According to SevenNet-0 (machine-learned potential), rhombohedral Mn2PI [R-3m, rhombohedral] (remark: not the ground state; doubtful: it relaxed to a cell whose proportions differ from the given one's by over 8%) has a ΔHf of -0.11 eV/atom.

Measurements on BaS (NaCl structure, Fm-3m) find a smallest direct gap of 3.94 eV (2 K, at X). At the DFT-HSE06 level, hexagonal BaS [P6_3/mmc, hexagonal] (hexagonal wurtzite as starting point) shows a computed minimum vertical band gap of 3.520 eV.

At the DFT-PBEsol level, trigonal GeTi3O8 [P312, trigonal] (under uniaxial strain of -1.5% in the [0001] direction) shows an atomic volume of 23.0 Å^3/atom.

Measurements on As (R-3m) find a density of 5.776 g/cm³ (298 K, X-ray). According to DFT-PBE, sc As has a D_calc of 6.053 g/cm³, a ⟨dNN⟩ of 2.739 Å, a lattice constant a of 2.739 Å and an average nearest-neighbor distance at the 6-coordinate As site of 2.739 Å.

According to DFT-r2SCAN, Li2TaNbO6 [R3] (at 4 GPa) has a lattice constant a of 5.080 Å, a lattice parameter c of 13.73 Å, a D_calc of 6.228 g/cm³ and a ⟨dNN⟩ of 1.913 Å.

According to DFT-PBEsol, a two-dimensional structure of As2S3 has an electron affinity of 3.46 eV.

At the MACE-MPA-0+D3(BJ) (machine-learned potential) level, trigonal GaScO3 [P3m1, trigonal] shows an elastic stiffness coefficient c44 of 38.69 GPa and a Poisson's ratio (Voigt–Reuss–Hill average) of 0.248.

According to DFT-r2SCAN, Zn4TeSe3 [P-43m] has a Poisson's ratio (Voigt–Reuss–Hill average) of 0.293, a polycrystalline longitudinal elastic wave velocity vl of 4.294 km s⁻¹, a polycrystalline shear wave velocity of 2.324 km s⁻¹ and a Debye temperature ΘD from the average sound velocity of 267.7 K.

At the CHGNet 0.3.0+D3(BJ) (machine-learned potential) level, monoclinic Hf3ZrS8 [C2/m, monoclinic] shows an atomic volume of 22.1 Å^3/atom.

At the DFT-PBE level, tetragonal TiV4Si3 [I4/mcm, tetragonal] ((001) in-plane biaxial strain of -2.4%) shows a strain energy of 20.77 meV per atom and an average in-plane normal stress (+ tensile, − compressive) of -10.07 GPa.

According to DFT-PBEsol, orthorhombic PtCu [Pmmn, orthorhombic] has an atomic volume of 13.4 Å^3/atom.

According to DFT-PBE, tetragonal CePdGa6 [P4/mmm, tetragonal] ((100) in-plane biaxial strain of -3%) (remark: doubtful: the average over energy may be far from the value at the Fermi level itself, and can even change the other way) has a D(E) averaged from about 0.2 eV below to about 0.2 eV above EF of 0.928 states/eV per atom.